We ran DFT (PBEsol) on perovskite (BaTiO$_{3}$)_8 containing 6 substitutional Sn at Ti positions (one quasi-random supercell, stress: none, space group: P4mm, pseudocubic axes: a ≤ b ≤ c) (remark: the same calculation in r2SCAN+rVV10 missed its lab check) and found that its soft-mode frequency along a is 124 cm-1, its soft-mode frequency along b is 124 cm-1, its soft-mode frequency along c is 124 cm-1, its soft-mode share of the ionic permittivity along a is 0.18, its soft-mode share of the ionic permittivity along b is 0.18 and its soft-mode share of the ionic permittivity along c is 0.26. When Nb-substituted SrTiO$_{3}$ perovskite (2 Nb replacing Ti, 1 Sr vacancy, 8-f.u. cell) (lowest-energy config. found, stress = 0, SG P2, pseudocubic a ≤ b ≤ c) is calculated with DFT-LDA (remark: the same calculation in r2SCAN+rVV10 missed its lab check; the cell is polar, so this may be a frozen ferroelectric's response; omits the quantum motion that keeps real SrTiO3 non-polar), the soft-mode frequency along a is 88 cm-1, the soft-mode frequency along b is 52 cm-1, the soft-mode frequency along c is 149 cm-1, the soft-mode share of the ionic permittivity along a is 0.42, the soft-mode share of the ionic permittivity along b is 0.14 and the soft-mode share of the ionic permittivity along c is 0.16. When perovskite-type SrTiO$_{3}$ ((111) film clamped to the lattice of SrRuO3, space group Cc, pseudocubic axes a ≤ b ≤ c) is calculated with r2SCAN+rVV10 (remark: this method missed its lab check; functionals disagree on whether it's polar; the cell is polar, so this may be a frozen ferroelectric's response; r2SCAN+rVV10 missed a lab check of how strain shifts anatase's soft mode; omits the quantum motion that keeps real SrTiO3 non-polar), the soft-mode frequency along a is 31 cm-1, the soft-mode frequency along b is 32 cm-1, the soft-mode frequency along c is 32 cm-1, the soft-mode share of the ionic permittivity along a is 0.23, the soft-mode share of the ionic permittivity along b is 0.21 and the soft-mode share of the ionic permittivity along c is 0.21. When rutile TiO$_{2}$ with 2 Ti replaced by Al and 1 oxygen vacancy in a supercell of 8 formula units (lowest-energy configuration found, (110) film under -2% biaxial strain, space group Cm, ideal rutile axes with a ≤ b) is calculated with DFT-LDA (remark: the same calculation in r2SCAN+rVV10 missed its lab check; r2SCAN+rVV10 missed a lab check of how strain shifts anatase's soft mode; undoped rutile TiO2 comes out much too soft), the soft-mode frequency along a is 271 cm-1, the soft-mode frequency along b is 271 cm-1, the soft-mode frequency along c is 196 cm-1, the soft-mode share of the ionic permittivity along a is 0.17, the soft-mode share of the ionic permittivity along b is 0.17 and the soft-mode share of the ionic permittivity along c is 0.13. When perovskite-type BaTiO$_{3}$ ((001)-oriented film under -3% biaxial strain, space group P4mm, pseudocubic setting with a ≤ b) is calculated with DFT-LDA (remark: the same calculation in r2SCAN+rVV10 missed its lab check; the cell is polar, so this may be a frozen ferroelectric's response; r2SCAN+rVV10 missed a lab check of how strain shifts anatase's soft mode), the soft-mode frequency along a is 186 cm-1, the soft-mode frequency along b is 186 cm-1, the soft-mode frequency along c is 176 cm-1, the soft-mode share of the ionic permittivity along a is 0.28, the soft-mode share of the ionic permittivity along b is 0.28 and the soft-mode share of the ionic permittivity along c is 0.43. When anatase-type TiO$_{2}$ doped with 1 Ti-site Dy and 1 O-site F per 8 formula units (lowest-energy ordering found, mechanically free, monoclinic Cm, ideal anatase axes chosen so that a ≤ b) is calculated with DFT-LDA (remark: the same calculation in r2SCAN+rVV10 missed its lab check; the anatase cell is probably only metastable; the cell is polar, so this may be a frozen ferroelectric's response), the soft-mode frequency along a is 270 cm-1, the soft-mode frequency along b is 50 cm-1, the soft-mode frequency along c is 355 cm-1, the soft-mode share of the ionic permittivity along a is 0.34, the soft-mode share of the ionic permittivity along b is 0.19 and the soft-mode share of the ionic permittivity along c is 0.26. When Ba$_{2}$ZrO$_{4}$ in the Ruddlesden-Popper structure (epitaxial (001) film at 0% misfit strain, P42/ncm symmetry, axes referred to the undistorted Ruddlesden-Popper cell, a ≤ b) is calculated with DFT-LDA (remark: the same calculation in r2SCAN+rVV10 missed its lab check; functionals give different space groups; r2SCAN+rVV10 missed a lab check of how strain shifts anatase's soft mode), the soft-mode frequency along a is 100 cm-1, the soft-mode frequency along b is 100 cm-1, the soft-mode frequency along c is 161 cm-1, the soft-mode share of the ionic permittivity along a is 0.50, the soft-mode share of the ionic permittivity along b is 0.50 and the soft-mode share of the ionic permittivity along c is 0.47. We ran DFT (PBEsol) on perovskite (SrTiO$_{3}$)_8 containing 4 substitutional Ba at Sr positions (one quasi-random cell, (001) film at +1% biaxial strain, space group Ama2, pseudocubic axes a ≤ b) (remark: the same calculation in r2SCAN+rVV10 missed its lab check; for one orientation of the dopants; the cell is polar, so this may be a frozen ferroelectric's response; r2SCAN+rVV10 missed a lab check of how strain shifts anatase's soft mode; omits the quantum motion that keeps real SrTiO3 non-polar) and found that its soft-mode frequency along a is 140 cm-1, its soft-mode frequency along b is 140 cm-1, its soft-mode frequency along c is 82 cm-1, its soft-mode share of the ionic permittivity along a is 0.22, its soft-mode share of the ionic permittivity along b is 0.22 and its soft-mode share of the ionic permittivity along c is 0.77. We ran DFT (PBEsol) on a periodic (111) heterostructure of alternating B1-phase MgO and BeO layers (alternating 5 and 1 cation layers, zero stress, space group C2/m, pseudocubic axes with a ≤ b ≤ c) (remark: the same calculation in r2SCAN+rVV10 missed its lab check) and found that its soft-mode frequency along a is 390 cm-1, its soft-mode frequency along b is 390 cm-1, its soft-mode frequency along c is 248 cm-1, its soft-mode share of the ionic permittivity along a is 0.18, its soft-mode share of the ionic permittivity along b is 0.21 and its soft-mode share of the ionic permittivity along c is 0.17. When perovskite SrZrO3 with 2 Ca for Sr in 8 formula units (one quasi-random cell, stress-free, space group P21/m, pseudocubic axes a ≤ b ≤ c) is calculated with r2SCAN+rVV10 (remark: this method missed its lab check), the soft-mode frequency along a is 111 cm-1, the soft-mode frequency along b is 104 cm-1, the soft-mode frequency along c is 213 cm-1, the soft-mode share of the ionic permittivity along a is 0.33, the soft-mode share of the ionic permittivity along b is 0.11 and the soft-mode share of the ionic permittivity along c is 0.30. We ran r2SCAN+rVV10 on rutile-phase TiO$_{2}$ containing 2 In and 2 Ta in place of Ti atoms per 8 formula units (lowest arrangement found, stress-free, space group Ima2, the ideal rutile cell's axes a ≤ b) (remark: this method missed its lab check; undoped rutile TiO2 comes out much too soft) and found that its soft-mode frequency along a is 98 cm-1, its soft-mode frequency along b is 98 cm-1, its soft-mode frequency along c is 62 cm-1, its soft-mode share of the ionic permittivity along a is 0.56, its soft-mode share of the ionic permittivity along b is 0.56 and its soft-mode share of the ionic permittivity along c is 0.13. We ran r2SCAN+rVV10 on rutile TiO$_{2}$ with 2 Ti replaced by Sc and 1 oxygen vacancy in a supercell of 8 formula units (lowest-energy config. found, fully strained (101) epi film on RuO$_{2}$, SG P1, ideal rutile a, b, c axes) (remark: this method missed its lab check; r2SCAN+rVV10 missed a lab check of how strain shifts anatase's soft mode; undoped rutile TiO2 comes out much too soft) and found that its soft-mode frequency along a is 222 cm-1, its soft-mode frequency along b is 222 cm-1, its soft-mode frequency along c is 268 cm-1, its soft-mode share of the ionic permittivity along a is 0.16, its soft-mode share of the ionic permittivity along b is 0.16 and its soft-mode share of the ionic permittivity along c is 0.11. When perovskite (SrTiO$_{3}$)_8 containing 4 substitutional Ba at Sr positions (one quasi-random cell, (001) film clamped to the lattice of SrVO3, space group P42mc, pseudocubic axes a ≤ b) is calculated with r2SCAN+rVV10 (remark: this method missed its lab check; for one orientation of the dopants; the cell is polar, so this may be a frozen ferroelectric's response; r2SCAN+rVV10 missed a lab check of how strain shifts anatase's soft mode; omits the quantum motion that keeps real SrTiO3 non-polar), the soft-mode frequency along a is 182 cm-1, the soft-mode frequency along b is 182 cm-1, the soft-mode frequency along c is 171 cm-1, the soft-mode share of the ionic permittivity along a is 0.12, the soft-mode share of the ionic permittivity along b is 0.12 and the soft-mode share of the ionic permittivity along c is 0.46. We ran DFT (PBEsol) on perovskite SrTiO3 with 3 Ba for Sr in 4 formula units (lowest arrangement found, (001) film at -1% biaxial strain, space group Pm, pseudocubic axes a ≤ b) (remark: the same calculation in r2SCAN+rVV10 missed its lab check; functionals give different space groups; for one orientation of the dopants; the cell is polar, so this may be a frozen ferroelectric's response; r2SCAN+rVV10 missed a lab check of how strain shifts anatase's soft mode; omits the quantum motion that keeps real SrTiO3 non-polar) and found that its soft-mode frequency along a is 68 cm-1, its soft-mode frequency along b is 68 cm-1, its soft-mode frequency along c is 79 cm-1, its soft-mode share of the ionic permittivity along a is 0.55, its soft-mode share of the ionic permittivity along b is 0.55 and its soft-mode share of the ionic permittivity along c is 0.11. When perovskite (SrTiO$_{3}$)_4 containing 1 substitutional Ba at Sr positions ((110) film at -2% biaxial strain, space group Pmm2, pseudocubic axes a ≤ b) is calculated with r2SCAN+rVV10 (remark: this method missed its lab check; functionals disagree on how polar it is; for one orientation of the dopants; the cell is polar, so this may be a frozen ferroelectric's response; its symmetry isn't settled; r2SCAN+rVV10 missed a lab check of how strain shifts anatase's soft mode; omits the quantum motion that keeps real SrTiO3 non-polar), the soft-mode frequency along a is 113 cm-1, the soft-mode frequency along b is 113 cm-1, the soft-mode frequency along c is 142 cm-1, the soft-mode share of the ionic permittivity along a is 0.11, the soft-mode share of the ionic permittivity along b is 0.11 and the soft-mode share of the ionic permittivity along c is 0.29. When the anatase polymorph of GeO$_{2}$ (I41/amd symmetry, no external stress, undistorted anatase cell axes, a ≤ b) is calculated with DFT (PBEsol) (remark: the same calculation in r2SCAN+rVV10 missed its lab check), the soft-mode frequency along a is 298 cm-1, the soft-mode frequency along b is 298 cm-1, the soft-mode frequency along c is 507 cm-1, the soft-mode share of the ionic permittivity along a is 0.70, the soft-mode share of the ionic permittivity along b is 0.70 and the soft-mode share of the ionic permittivity along c is 1. When rutile-phase TiO$_{2}$ containing 1 La in place of Ti and 1 Cl in place of O per 8 formula units (stress-free orthorhombic cell (Imm2), most stable ordering examined, axes of the rutile prototype with a ≤ b) is calculated with r2SCAN+rVV10 (remark: this method missed its lab check; the cell is polar, so this may be a frozen ferroelectric's response; undoped rutile TiO2 comes out much too soft), the soft-mode frequency along a is 80 cm-1, the soft-mode frequency along b is 80 cm-1, the soft-mode frequency along c is 210 cm-1, the soft-mode share of the ionic permittivity along a is 0.25, the soft-mode share of the ionic permittivity along b is 0.25 and the soft-mode share of the ionic permittivity along c is 0.28. When perovskite (SrTiO$_{3}$)_4 containing 3 substitutional Ba at Sr positions (lowest arrangement found, (001) film clamped to the lattice of SrRuO3, space group P4mm, pseudocubic axes a ≤ b) is calculated with DFT-LDA (remark: the same calculation in r2SCAN+rVV10 missed its lab check; for one orientation of the dopants; the cell is polar, so this may be a frozen ferroelectric's response; r2SCAN+rVV10 missed a lab check of how strain shifts anatase's soft mode; omits the quantum motion that keeps real SrTiO3 non-polar), the soft-mode frequency along a is 105 cm-1, the soft-mode frequency along b is 105 cm-1, the soft-mode frequency along c is 174 cm-1, the soft-mode share of the ionic permittivity along a is 0.11, the soft-mode share of the ionic permittivity along b is 0.11 and the soft-mode share of the ionic permittivity along c is 0.28. We ran r2SCAN+rVV10 on a (110) SrTiO$_{3}$/BaTiO$_{3}$ perovskite SL (2 and 2 cation planes in turn, stress-free, space group Pc, pseudocubic axes a ≤ b) (remark: this method missed its lab check; the cell is polar, so this may be a frozen ferroelectric's response; omits the quantum motion that keeps real SrTiO3 non-polar) and found that its soft-mode frequency along a is 123 cm-1, its soft-mode frequency along b is 123 cm-1, its soft-mode frequency along c is 118 cm-1, its soft-mode share of the ionic permittivity along a is 0.12, its soft-mode share of the ionic permittivity along b is 0.12 and its soft-mode share of the ionic permittivity along c is 0.54. When rutile-phase TiO$_{2}$ containing 1 Ga and 1 Ta in place of Ti atoms per 8 formula units (space group Cm, lowest-energy configuration sampled, fully relaxed at zero pressure, a ≤ b in the parent rutile frame) is calculated with DFT (PBEsol) (remark: the same calculation in r2SCAN+rVV10 missed its lab check; the cell is polar, so this may be a frozen ferroelectric's response; undoped rutile TiO2 comes out much too soft), the soft-mode frequency along a is 48 cm-1, the soft-mode frequency along b is 48 cm-1, the soft-mode frequency along c is 102 cm-1, the soft-mode share of the ionic permittivity along a is 0.13, the soft-mode share of the ionic permittivity along b is 0.13 and the soft-mode share of the ionic permittivity along c is 0.19. When TiO$_{2}$ in the rutile structure ((110) film clamped to the lattice of IrO2, space group Cmm2, the ideal rutile cell's axes a ≤ b) is calculated with r2SCAN+rVV10 (remark: this method missed its lab check; the cell is polar, so this may be a frozen ferroelectric's response; r2SCAN+rVV10 missed a lab check of how strain shifts anatase's soft mode; undoped rutile TiO2 comes out much too soft), the soft-mode frequency along a is 166 cm-1, the soft-mode frequency along b is 166 cm-1, the soft-mode frequency along c is 251 cm-1, the soft-mode share of the ionic permittivity along a is 0.48, the soft-mode share of the ionic permittivity along b is 0.48 and the soft-mode share of the ionic permittivity along c is 0.92. When perovskite-type LaYbO$_{3}$ (Pnma, stress-free, axes a$_{pc}$ ≤ b$_{pc}$ ≤ c$_{pc}$) is calculated with DFT-LDA (remark: the same calculation in r2SCAN+rVV10 missed its lab check), the soft-mode frequency along a is 85 cm-1, the soft-mode frequency along b is 130 cm-1, the soft-mode frequency along c is 130 cm-1, the soft-mode share of the ionic permittivity along a is 0.49, the soft-mode share of the ionic permittivity along b is 0.22 and the soft-mode share of the ionic permittivity along c is 0.22. When Ba$_{4}$Hf$_{3}$O$_{10}$ in the Ruddlesden-Popper structure (SG I4/mmm, stress = 0, ideal RP axes a ≤ b) is calculated with DFT-LDA (remark: the same calculation in r2SCAN+rVV10 missed its lab check; its symmetry isn't settled), the soft-mode frequency along a is 103 cm-1, the soft-mode frequency along b is 103 cm-1, the soft-mode frequency along c is 118 cm-1, the soft-mode share of the ionic permittivity along a is 0.18, the soft-mode share of the ionic permittivity along b is 0.18 and the soft-mode share of the ionic permittivity along c is 0.10. We ran r2SCAN+rVV10 on a (001) superlattice of rutile TiO2 and SiO2 (3 and 1 cation planes in turn, stress-free, space group Amm2, the ideal rutile cell's axes a ≤ b) (remark: this method missed its lab check; the cell is polar, so this may be a frozen ferroelectric's response; undoped rutile TiO2 comes out much too soft) and found that its soft-mode frequency along a is 180 cm-1, its soft-mode frequency along b is 180 cm-1, its soft-mode frequency along c is 150 cm-1, its soft-mode share of the ionic permittivity along a is 0.34, its soft-mode share of the ionic permittivity along b is 0.34 and its soft-mode share of the ionic permittivity along c is 0.58. We ran DFT-LDA on perovskite BaTiO3 with 1 Ca for Ti and 1 O vacancy in 8 formula units (lowest arrangement found, stress-free, space group Pm, pseudocubic axes a ≤ b ≤ c) (remark: the same calculation in r2SCAN+rVV10 missed its lab check; a lower form of the perovskite cell exists; functionals give different space groups; the cell is polar, so this may be a frozen ferroelectric's response) and found that its soft-mode frequency along a is 36 cm-1, its soft-mode frequency along b is 165 cm-1, its soft-mode frequency along c is 152 cm-1, its soft-mode share of the ionic permittivity along a is 0.14, its soft-mode share of the ionic permittivity along b is 0.12 and its soft-mode share of the ionic permittivity along c is 0.18. When a (001) superlattice of rutile TiO2 and SnO2 (2 and 1 cation planes in turn, stress-free, space group P21/c, the ideal rutile cell's axes a ≤ b) is calculated with r2SCAN+rVV10 (remark: this method missed its lab check; the rutile cell can't hold a distortion that may lower it; undoped rutile TiO2 comes out much too soft), the soft-mode frequency along a is 198 cm-1, the soft-mode frequency along b is 192 cm-1, the soft-mode frequency along c is 232 cm-1, the soft-mode share of the ionic permittivity along a is 0.87, the soft-mode share of the ionic permittivity along b is 0.89 and the soft-mode share of the ionic permittivity along c is 0.19. When rocksalt MgO with 8 Mg replaced by Be in a supercell of 16 formula units (lowest-energy config. found, stress = 0, SG P1, pseudocubic a ≤ b ≤ c) is calculated with DFT-LDA (remark: the same calculation in r2SCAN+rVV10 missed its lab check; the rock-salt cell is probably only metastable; the rock-salt cell is far from its ideal form), the soft-mode frequency along a is 212 cm-1, the soft-mode frequency along b is 140 cm-1, the soft-mode frequency along c is 223 cm-1, the soft-mode share of the ionic permittivity along a is 0.10, the soft-mode share of the ionic permittivity along b is 0.16 and the soft-mode share of the ionic permittivity along c is 0.08. We ran r2SCAN+rVV10 on SnO$_{2}$ in the rutile structure (stress-free, space group P42/mnm, the ideal rutile cell's axes a ≤ b) (remark: this method missed its lab check) and found that its soft-mode frequency along a is 237 cm-1, its soft-mode frequency along b is 237 cm-1, its soft-mode frequency along c is 463 cm-1, its soft-mode share of the ionic permittivity along a is 0.62, its soft-mode share of the ionic permittivity along b is 0.62 and its soft-mode share of the ionic permittivity along c is 1. When perovskite-type SrTiO$_{3}$ ((111) epitaxial film at a biaxial misfit strain of 0%, R3c phase, pseudocubic axes chosen so that a ≤ b ≤ c) is calculated with r2SCAN+rVV10 (remark: this method missed its lab check; functionals disagree on whether it's polar; the cell is polar, so this may be a frozen ferroelectric's response; its symmetry isn't settled; r2SCAN+rVV10 missed a lab check of how strain shifts anatase's soft mode; omits the quantum motion that keeps real SrTiO3 non-polar), the soft-mode frequency along a is 18 cm-1, the soft-mode frequency along b is 18 cm-1, the soft-mode frequency along c is 18 cm-1, the soft-mode share of the ionic permittivity along a is 0.34, the soft-mode share of the ionic permittivity along b is 0.38 and the soft-mode share of the ionic permittivity along c is 0.38. When rocksalt MgO with 4 Mg replaced by Be in a supercell of 16 formula units (-1% equibiaxial strain in the (001) film plane, single quasirandom cell in space group P1, a ≤ b in the pseudocubic frame) is calculated with DFT (PBEsol) (remark: the same calculation in r2SCAN+rVV10 missed its lab check; r2SCAN+rVV10 missed a lab check of how strain shifts anatase's soft mode), the soft-mode frequency along a is 381 cm-1, the soft-mode frequency along b is 388 cm-1, the soft-mode frequency along c is 390 cm-1, the soft-mode share of the ionic permittivity along a is 0.10, the soft-mode share of the ionic permittivity along b is 0.10 and the soft-mode share of the ionic permittivity along c is 0.07. We ran DFT-LDA on perovskite-type CaHfO$_{3}$ ((001)-oriented film under +3% biaxial strain, space group P21/m, pseudocubic setting with a ≤ b) (remark: the same calculation in r2SCAN+rVV10 missed its lab check; r2SCAN+rVV10 missed a lab check of how strain shifts anatase's soft mode) and found that its soft-mode frequency along a is 96 cm-1, its soft-mode frequency along b is 56 cm-1, its soft-mode frequency along c is 159 cm-1, its soft-mode share of the ionic permittivity along a is 0.38, its soft-mode share of the ionic permittivity along b is 0.78 and its soft-mode share of the ionic permittivity along c is 0.17. When perovskite (SrTiO$_{3}$)_8 containing 1 substitutional Si at Ti positions (equilibrium R$\bar{3}$ lattice, pseudocubic axes a, b, c from shortest to longest) is calculated with DFT-LDA (remark: the same calculation in r2SCAN+rVV10 missed its lab check; omits the quantum motion that keeps real SrTiO3 non-polar), the soft-mode frequency along a is 90 cm-1, the soft-mode frequency along b is 90 cm-1, the soft-mode frequency along c is 90 cm-1, the soft-mode share of the ionic permittivity along a is 0.29, the soft-mode share of the ionic permittivity along b is 0.29 and the soft-mode share of the ionic permittivity along c is 0.29.